compound; symmetry; system; theory; result
Mg₈Sb₃AsN₂; Amm2; -; PBEsol; "density of states within about 0.4 eV of the Fermi level 0.394 states/eV per atom; energy of mixing from Mg4Sb2N and Mg4As2N in the I4/mmm structure 10.88 meV/atom"
Ti2NbCN2; I4mm; (110) surface, 4.3 Å film; PBEsol+DMFT; "largest lasting moment of a d shell in the paramagnet 0.084 μB; largest instantaneous moment of a d shell 1.607 μB; mass enhancement of the quasiparticles 1.131"